At the r²SCAN+U+rVV10 level, KSrMnCl6 (space group C2/c) shows an onset of opposite-spin states below the top of the valence band of 0.43 eV and an opposite-spin conduction band edge above the CBM of 2.68 eV.